Task: estimate the DD-RSH-CAM result for CsAgOsO₄ (I4̄, #82).
Answer: calculated minimum direct band gap 3.662 eV

Task: estimate the LDA+SOC result for Th₂N₂Se (P3̄m1, #164).
Answer: calculated minimum direct band gap 1.476 eV

Q: What does LAK give for AgPS (Pnma) (-1.2% biaxial strain in the (001) plane)?
A: The calculated minimum direct band gap is 0.863 eV.

Task: estimate the PBEsol+D3 result for CsCaP (P4/nmm) (at 8 GPa).
Answer: calculated minimum direct band gap 1.364 eV

Q: What does LC-ωPBE give for Ge2Sn3 (R3m)?
A: The calculated minimum direct band gap is 4.019 eV.

Q: What does DFT-HSE06 give for NaNCO (R3m, #160)?
A: The calculated minimum direct band gap is 6.114 eV.

Task: estimate the TM result for Mg₂AgGaTe₄ (I4̄2m, #121) (+4.5% uniaxial strain along [001], other dimensions held).
Answer: calculated minimum direct band gap 1.450 eV

Q: What does DFT-r2SCAN give for Li₃PSe₄ (I4̄2m, #121)?
A: The calculated minimum direct band gap is 2.335 eV.